Within DD-PBE0 on HSE06 geometries, Mn_Si in elemental silicon-I (charge -1, spin 2, about Cs symmetry, nucleus: Mn with 4 Si at 2.43 to 2.47 Å, part of the defect and with the most spin) (remark: not checked against measurements; may be spin-contaminated) is found to have a nuclear quadrupole coupling constant of ⁵⁵Mn of 62.0 MHz.